Computed values

formula  space group  functional  result
TlPaSe$_{3}$  R$\bar{3}$, no. 148  r2SCAN+rVV10  volume 32 Å³ per atom
In$_{2}$GeSe$_{4}$  C2/m, no. 12  r2SCAN+rVV10  mean electron mass 0.22 electron masses